Within LC-ωPBE, a Si dangling bond (backed by three Si, a model of the Pb1 centre) near the interface of Si(001)/SiO2 interface, model 2 (1.1 Å into the Si from interface 2, total charge 0, reaction: Si• + HF → Si-F + H) (remark: one path at one site in one model; the released atom ends up bonded, not free; an end point may not be fully relaxed; not checked against measurements) is found to have an IS energy referenced to the separated reactants, neutral dangling bond and gas-phase HF of 0.05 eV and an E_TS − E(DB⁰) − E(HF, gas) of 1.58 eV.

Within DFT (r2SCAN), interstitial N paired with F sitting off-centre in the Ru vacancy in hexagonal Ru (P6_3/mmc) (supercell: 96 sites, separation: 3.54 Å, shared host neighbors: none, Ru neighbors: 3 for F, 6 for N) is found to have a shortest nitrogen-ruthenium distance of 1.97 angstrom.

Within RPBE//r²SCAN+rVV10, the (0001) face of β-Si3N4 (6.0 OH + 6.0 NH per nm²) after adsorption of 4.0 HF per nm² (1.50 nm² cell) (remark: a rebuilt layer, which a real surface needn't reach; the starting surface has a lower form) is found to have a surface-modification-induced change in vacuum level relative to the electrostatic potential at the slab center of -0.76 eV.

Nb migration by the vacancy mechanism in TaSi2 (P6222) (on Ta's site, paired with a vacancy of Ta, rich limits set by the pure elements or spontaneous vacancies, ignoring other compounds) was studied in PBEsol on r²SCAN geometries (remark: the same calculation in r2SCAN missed its lab check; an upper bound; diffusion in real samples may be far faster), where its diffusion activation energy at the equilibrium vacancy concentration under Ta-rich conditions equals 8.85 eV and its diffusion activation energy at the equilibrium vacancy concentration under Si-rich conditions equals 7.10 eV.

Within optB88-vdW on rev-vdW-DF2 geometries, an ordered monolayer of the alcohol C18H38O (R-OH → RO* + H*, R = octadecyl, H* on a surface anion) on adsorbate-free β-phase Ga2O3(010) (remark: not checked against measurements; the uncoated surface has a lower, rebuilt form; a small difference, which magnifies errors) is found to have a ΔE per added molecule (2.91 → 4.37 molecules/nm², ΔE < 0 favorable) of -3.6 eV.

The (Se_Si + In_Si) complex in Si (charge 0, spin 1/2, about C3v symmetry, nucleus: Si with 4 Si at 2.36 Å, 4.49 Å from the atom with the most spin, mean of 3 alike) was studied in PBEsol on HSE06 geometries (remark: probably depends on the cell's size; the isotropic part lacks core polarization), where its A_iso(²⁹Si) equals -12.8 MHz and its axial spin-dipolar term b of the ²⁹Si A-tensor (A∥ = a_iso + 2b) equals 0.04 MHz.

Within DFT-LDA, wurtzite-type AlN with strontium substituted on 12.5% and titanium on 12.5% of the cation sites (stress-free, one quasi-random Al36Sr6Ti6N48 cell, uniform polarization reversal through the layered hexagonal structure) (remark: not checked against measurements) is found to have a ferroelectric switching barrier of 171.8 meV per formula unit, an energy difference between the reversed and initial states at fixed dopant positions of -5.7 meV per formula unit and a c-axis spontaneous polarization, half the polarization change on switching of 123.7 μC/cm².

An ordered monolayer of the phosphonic acid C6H2F5O3P (R-PO(OH)2 → RPO3H* + ½ H2, R = pentafluorophenyl) on clean TiN(100) surface was studied in rev-vdW-DF2 (remark: this kind of calculation missed its lab check), where its surface coverage that minimizes the energy per molecule (out of 2.8, 3.2 and 3.74) equals 3.20 molecules/nm².

Within DFT (r2SCAN), interstitial P in orthorhombic YF3 (Pnma) is found to have a net atomic charge of P from Bader analysis, defect charge state -4 of -1.79 e.

the gas-phase ligand exchange HfH2F2 + SiH4 → HfH3F + SiH3F was studied in transition-state theory with Eckart tunneling on ωB97M-V//ωB97X-D3(BJ) (remark: not checked against measurements), where its log₁₀[k_∞(100 °C)/(cm³ molec⁻¹ s⁻¹)] equals -28.0, its log₁₀[k_∞(200 °C)/(cm³ molec⁻¹ s⁻¹)] equals -24.9, its log₁₀[k_∞(300 °C)/(cm³ molec⁻¹ s⁻¹)] equals -22.9 and its log₁₀[k_∞(400 °C)/(cm³ molec⁻¹ s⁻¹)] equals -21.4.

Within HSE06 ΔSCF on r²SCAN+rVV10 geometries, an Al atom (in C4H10AlO; bonded to O and C, and to 2 O of the surface) of reacted AlMe2(OiPr) (split into C4H10AlO (on Cu and O) and CH3 (on O)) on clean Cu2O(111) (coverage 0.81 per nm²) (remark: not checked against measurements; another termination may be more stable; the surface is metastable, as it has a lower form; includes a rearrangement of the slab; other products may be lower) is found to have an Al 2p3/2 core-level shift relative to Al bonded to O and 2 C in gas-phase AlMe2(OiPr) of -1.01 eV.

Within optB88-vdW//rev-vdW-DF2, adsorbed IrCl(CO)3 on IrAl(110) (mixed Al/Ir termination, Al precoverage 3.9 nm⁻²) (1.02 nm² cell) (remark: the same calculation in rev-vdW-DF2 missed its lab check on clean surfaces; an adsorbed state may be short-lived; it may split as it lands; the clean surface was searched harder than the layer) is found to have a change in adsorption energy relative to the clean surface (positive = weaker binding) of -0.09 eV.

the metathesis reaction Ga(C2H5)2(CH3) + Al(CH3)3 → Ga(C2H5)(CH3)2 + Al(C2H5)(CH3)2 in the gas phase was studied in PW6B95-D3(BJ)//ωB97X-D3(BJ) (remark: not checked against measurements), where its ΔH_r(T = 298 K) equals 2.6 kJ mol⁻¹.

Within r²SCAN ΔSCF on HSE06 geometries, a Si atom (bonded to 4 N at 1.67 to 1.90 Å; 3.3 Å from the defect's centre; 2.4 Å into the amorphous Si3N4 from the interface) at a Si dangling bond (backed by three N) with Al in place of the Si (charge +2; 1.4 Å into the amorphous Si3N4 from the interface) in a stack of SiO2-on-Si3N4 structure (remark: atoms' shifts narrowly missed their lab check; one small model of the interface; atoms move off their sites; a final state kept from drawing electrons into an empty level; the frozen core made Si's shifts 12% too large in test molecules) is found to have a Si 2p binding energy shift relative to the average inside the defect-free amorphous Si3N4 of 2.32 eV.

Within hybrid DFT (HSE06), interstitial H in non-crystalline In-Sn oxide of metal ratio In:Sn = 5:1 (mean over 4 sites with 1 In + 1 Sn around the site) (remark: a learned potential made the glass; probably too shallow; leaves out levels buried in the valence band) is found to have a filled Kohn-Sham level of H relative to the conduction band minimum, charge -1 of -1.41 eV.

tetragonal (P42/nmc) ZrO2 with Y on 3.12% of the cation sites and Cl on 1.56% of the anion sites (stress-free, one quasi-random Zr31YO63Cl cell) was studied in DFT (PBEsol) (remark: not checked against measurements; the tetragonal cell is distorted, and is tetragonal only on average; the cell is held, and may deform if free), where its ⟨ε_∞⟩ equals 5.52.

Co_i in corundum (Al2O3) (charge +2, spin 3/2, about Ci symmetry, nucleus: O with 4 Al at 1.90 to 2.08 Å and 1 Co at 1.99 Å, 1.99 Å from the atom with the most spin, mean of 4 alike) was studied in hybrid DFT (HSE06), where its smallest-magnitude principal value of the ¹⁷O hyperfine tensor equals -9.69 MHz, its intermediate-magnitude principal value of the ¹⁷O hyperfine tensor equals -11.6 MHz, its largest-magnitude principal value of the ¹⁷O hyperfine tensor equals -22.5 MHz and its core contribution to the ¹⁷O Fermi contact term equals 2.90 MHz.

Within PBEsol on r²SCAN+rVV10 geometries, a free-standing (-111) film of 6 cation layers cut from monoclinic (P21/c) Hf0.5Zr0.5O2 (Hf and Zr in alternate planes, bare, doped with 1 Y for Hf and 1 interstitial H per 44 Å² cell, dopants in the outermost cation layer) (remark: not checked against measurements) is found to have an Y incorporation energy (sources: bixbyite Y2O3 and H2O, sink: monoclinic HfO2) of -1.518 eV per Y and a change in vacuum-level discontinuity on dopant incorporation (surface near the dopants minus remote surface) of -0.90 eV.

Within DFT (r2SCAN), an O atom (bonded to 4 In; 2.78 Å from the defect) at interstitial H (charge +1; as a hydroxyl; nearest metals In at 2.4 Å, In at 2.7 Å, In at 2.7 Å, In at 2.8 Å and In at 2.8 Å) in amorphous In2O3 (remark: such values missed their lab check; a learned potential made the glass) is found to have a ¹⁷O QCC (C_Q) of 3.50 MHz and a quadrupole asymmetry parameter η of 0.32.

GaN(0001) with OH on three of every four top Ga atoms and H2O on the fourth, with adsorbed H2O2 (coverage 0.95 per nm², intact) was studied in HSE06-D3//r²SCAN+rVV10 (remark: not checked against measurements; the slab has an unscreened polarization field; the surface is metastable, as it has a lower form; at best metastable, as a reacted form is lower in r2SCAN+rVV10), where its ΔE_ads (negative means binding) equals -0.81 eV.

oxygen vacancy near the Si4O5N2/Si(001) interface (1.9 Å into the amorphous Si4O5N2 from interface 1, total charge 0, reaction: Si-Si + HF → Si-F + H-Si) was studied in RPBE (remark: one path at one site in one model; not checked against measurements), where its formation energy of the initial state from the neutral site and gas-phase HF equals 0.94 eV, its relative energy of the transition state (zero: separated neutral site and HF gas molecule) equals 1.50 eV and its final-state energy relative to the isolated neutral site and gas-phase HF equals -0.55 eV.

Within r²SCAN-D4//rev-vdW-DF2, solid Pb(C4H10NS)2, where C4H10NS denotes the anion with SMILES CN(C)CC[S-] (molecular crystal, space group P212121, 4 formula units per primitive cell) (remark: the same calculation in rev-vdW-DF2 missed its lab check on differences between like compounds) is found to have a sublimation energy excluding zero-point and thermal contributions of 119.5 kJ mol⁻¹, a molar sublimation enthalpy Δ_subH_m(298 K) of 115.9 kJ mol⁻¹ and a static sublimation energy (D4 dispersion term only) of 65.8 kJ mol⁻¹.

The reaction NMe2* + H* → HNMe2 (ligand's removal by adsorbed hydrogen; following HNMe2 → NMe2* + H*) on bare W(110) (1.13 nm² cell) was studied in transition-state theory on r²SCAN+rVV10 (remark: not checked against measurements; the products lie above the transition state), where its common logarithm of the reaction rate constant over the barrier (s⁻¹) at T = 100 °C equals -9.5, its common logarithm of the reaction rate constant over the barrier (s⁻¹) at T = 200 °C equals -4.5, its common logarithm of the reaction rate constant over the barrier (s⁻¹) at T = 300 °C equals -1.3 and its common logarithm of the reaction rate constant over the barrier (s⁻¹) at T = 400 °C equals 1.0.

CH2OH on Ir(211) in the presence of preadsorbed EtCp (1.6 ligands/nm²) (1.82 nm² cell) was studied in rev-vdW-DF2, where its shortest C–Ir bond length between adsorbate and surface equals 2.06 angstrom, its shortest O–Ir bond length between adsorbate and surface equals 2.26 angstrom, its adsorbate C–H bond length equals 1.10 angstrom, its adsorbate C–O bond length equals 1.50 angstrom and its adsorbate O–H bond length equals 0.98 angstrom.